[HISS] defect complex of an oxygen vacancy and an added nitrogen atom near the a-Al₂O₃/a-InGaZn₄O₇ heterointerface, in the amorphous InGaZn₄O₇, 1.0 Å away from interface 1 (remark: one site in one model; a lower structure may be missing; includes a wider rearrangement of the stack; not checked against measurements): binding energy of N relative to a free N atom (positive if bound), charge state +2 before and after binding = 2.24 eV, dissociation energy for release of a free N atom, E_F = E_VBM of a-InGaZn₄O₇ = 3.58 eV, binding energy of N relative to a free N atom (positive if bound), Fermi level at midgap of amorphous InGaZn₄O₇ = 2.24 eV
[HISS] defect complex of an oxygen vacancy and an added nitrogen atom near the a-Al₂O₃/a-InGaZnO₄ heterointerface, in the amorphous InGaZnO₄, 2.5 Å away from interface 2 (remark: one site in one model; includes a wider rearrangement of the stack; not checked against measurements): binding energy of N relative to a free N atom (positive if bound), Fermi level at the CBM of amorphous InGaZnO₄ = 5.26 eV
[HSE06 hybrid DFT] defect complex of an oxygen vacancy and an added nitrogen atom near the a-HfO₂/a-InGaZn₄O₇ heterointerface, in the amorphous InGaZn₄O₇, 2.7 Å away from interface 1 (remark: one site in one model; includes a wider rearrangement of the stack; a lower structure may be missing; not checked against measurements): binding energy of N relative to a free N atom (positive if bound), charge state +2 before and after binding = 2.04 eV, dissociation energy for release of a free N atom, E_F = E_VBM of a-InGaZn₄O₇ = 3.51 eV, binding energy of N relative to a free N atom (positive if bound), Fermi level at midgap of amorphous InGaZn₄O₇ = 2.27 eV, binding energy of N relative to a free N atom (positive if bound), Fermi level at the CBM of amorphous InGaZn₄O₇ = 3.86 eV
[r2SCAN meta-GGA] defect complex of an oxygen vacancy and an added nitrogen atom near the a-Al₂O₃/a-InGa₃Zn₂O₈ heterointerface, in the amorphous InGa₃Zn₂O₈, 1.1 Å away from interface 1 (remark: one site in one model; a lower structure may be missing; includes a wider rearrangement of the stack; an unsure charge correction; its depth differs with its charge; not checked against measurements): dissociation energy for release of a free N atom, E_F = E_VBM of a-InGa₃Zn₂O₈ = 4.06 eV
[HISS] an O vacancy with added N near the interface of amorphous SiO2 on amorphous InGaZnO4, 0.7 Å into the amorphous InGaZnO4 from interface 2 (remark: one site in one model; a lower structure may be missing; includes a wider rearrangement of the stack; its depth differs with its charge; not checked against measurements): dissociation energy for release of a free N atom, E_F = E_VBM of a-InGaZnO₄ = 2.49 eV
[HISS] defect complex of an oxygen vacancy and an added nitrogen atom near the a-HfO₂/a-InGa₃Zn₂O₈ heterointerface, in the amorphous InGa₃Zn₂O₈, 6.3 Å away from interface 1 (remark: one site in one model; a nearby site is lower; a lower state of another sort isn't counted; a lower structure may be missing; not checked against measurements): dissociation energy for release of a free N atom, E_F = E_VBM of a-InGa₃Zn₂O₈ = 1.01 eV, binding energy of N relative to a free N atom (positive if bound), Fermi level at midgap of amorphous InGa₃Zn₂O₈ = 2.91 eV
[HSE06 hybrid DFT] an O vacancy with added N near the interface of amorphous HfO2 on amorphous In3GaZn2O8, 0.1 Å into the amorphous HfO2 from interface 1 (remark: one site in one model; a lower structure may be missing; not checked against measurements): binding energy of N relative to a free N atom (positive if bound), charge state +2 before and after binding = 1.30 eV, binding energy of N relative to a free N atom (positive if bound), Fermi level at the CBM of amorphous In₃GaZn₂O₈ = 3.39 eV
[HISS] an O vacancy with added N near the interface of amorphous Al2O3 on amorphous SiO2, 0.6 Å into the amorphous Al2O3 from interface 1 (remark: one site in one model; an unsure charge correction; not checked against measurements): binding energy of N relative to a free N atom (positive if bound), charge state +1 before and after binding = 4.33 eV
[HISS] an O vacancy with added N near the interface of amorphous Al2O3 on bixbyite In2O3(001), 2.4 Å into the bixbyite In2O3 from interface 1 (remark: one site in one model; not checked against measurements): binding energy of N relative to a free N atom (positive if bound), charge state +2 before and after binding = 1.23 eV, binding energy of N relative to a free N atom (positive if bound), charge state +1 before and after binding = 2.41 eV, binding energy of N relative to a free N atom (positive if bound), charge state 0 before and after binding = 4.00 eV, binding energy relative to an isolated N atom (positive when bound) with the Fermi level at the valence band maximum of bixbyite In₂O₃ = 3.31 eV, binding energy with respect to free atomic nitrogen for a mid-gap Fermi level in bixbyite-type In₂O₃ (positive means favourable) = 1.53 eV, E_bind(N) (isolated-atom reference, exothermic positive, E_F = E_CBM of bixbyite In₂O₃) = 5.05 eV
[HISS] an O vacancy with added N near the interface of amorphous HfO2 on monolayer WSe2, 2.0 Å into the amorphous HfO2 from interface 1 (remark: one site in one model; includes a wider rearrangement of the stack; not checked against measurements): binding energy of N relative to a free N atom (positive if bound), charge state +1 before and after binding = 4.97 eV
[r2SCAN meta-GGA] an O vacancy with added N near the interface of SiO2 on Si3N4, 0.2 Å into the amorphous Si3N4 from interface 1 (remark: one site in one model; not checked against measurements): binding energy of N relative to a free N atom (positive if bound), charge state 0 before and after binding = 5.34 eV, dissociation energy for release of a free N atom, E_F = E_VBM of a-Si₃N₄ = 5.34 eV, binding energy of N relative to a free N atom (positive if bound), Fermi level at midgap of amorphous Si₃N₄ = 6.36 eV